At the DFT (r2SCAN) level, Sc3Cu2 (P4/mbm, no. 127) shows an orbital-resolved DOS at E_F for Sc 3d (eV⁻¹ per Sc atom) of 1.18 and an orbital-resolved DOS at E_F for Cu 3d (eV⁻¹ per Cu atom) of 0.078. At the r2SCAN+rVV10 level, Sr4SeS3 (Pm-3m, no. 221) shows an effective mass of electrons of 0.42 m_e. At the r2SCAN+rVV10 level, AgBiIn4Se8 (R3m) shows a shear modulus μ of 13.4 GPa, an elastic modulus of 37.3 GPa, a Poisson's coefficient ν of 0.40, a ρ of 6.16 g/cc, an inverse volume compressibility of 59.3 GPa and a universal anisotropy of 2.6. According to r2SCAN+rVV10, C40H16Br2N8O2 (C2) has an effective mass of holes in the c direction of 25 m_e and an effective mass of holes in the b direction of 33 m_e. According to DFT (r2SCAN), MoRh5Pt6 (Immm) has an optical dielectric constant (real part, 633 nm) of -26 and an Im(ε) at 633 nm of 34. According to DFT (r2SCAN), LaZr4S8 (R-3m, no. 166) has a Zr–S nearest-neighbor distance of 2.57 Å and a La–S nearest-neighbor distance of 2.85 Å. At the DFT (r2SCAN) level, Mg3Cu5 (P4/mmm, no. 123) shows a formation enthalpy of -0.03 eV/atom. At the r2SCAN+rVV10 level, Cs2TcCl2F4 (C2/m) shows a 2p-projected electron count per F site in the occupied bands of 5.6 and a normalized first moment of the occupied F 2p projected density of states about the VBM of -3.87 eV. According to r2SCAN+U, FeAmTeO6 (P-31c, no. 163) has a 3d-projected electron count per Fe site in the occupied bands of 5.6, a normalized first moment of the occupied Fe 3d projected density of states about the VBM of -6.86 eV, a 6d-projected electron count per Am site in the occupied bands of 1.0, a normalized first moment of the occupied Am 6d projected density of states about the VBM of -4.67 eV, a 5f-projected electron count per Am site in the occupied bands of 6.2 and a normalized first moment of the occupied Am 5f projected density of states about the VBM of -0.67 eV. At the r2SCAN+rVV10 shifted to the HSE06 gap level, CmSbBr6 (C2, no. 5) shows a refractive index n for 589 nm light polarised normal to (001) of 2.16, an a-axis refractive index at 589 nm of 2.22 and a refractive index along the b axis at 589 nm of 2.22. According to DFT (r2SCAN), Sc5Cu (C2/m, no. 12) has a shear modulus μ of 35.8 GPa, an elastic modulus of 89.7 GPa, a Poisson's coefficient ν of 0.25, a ρ of 3.56 g/cc, an inverse volume compressibility of 60.7 GPa and a universal anisotropy of 0.21. According to DFT (r2SCAN), Hg2Tl6Sb (P-62m, no. 189) has an interband contribution to ε_2 at 3 eV of 11 and an interband contribution to ε_2 at 5 eV of 3.3.